First-principles data

formula; functional; shortest interfacial C–Ir bond, adsorbate C to surface Ir [angstrom]; largest C-C bond length inside the adsorbate [angstrom]; length of the longest C-H bond within the adsorbed species [angstrom]
CHCCCHCHC/Ir(211); rev-vdW-DF2; 1.97; 1.44; 1.10